Calculated properties

DFT (r2SCAN) predicts that Ga8Al (I4/mmm) has an absorption of a small sphere in water (400 to 700 nm) of 2.1 μm²/μm³ and an absorption of a small sphere in water (700 to 1350 nm) of 0.46 μm²/μm³.
DFT (r2SCAN) predicts that Pd3Cu2Au2 (C2/m) has an absorption of a small sphere in water (400 to 700 nm) of 20 μm²/μm³ and an absorption of a small sphere in water (700 to 1350 nm) of 4.4 μm²/μm³.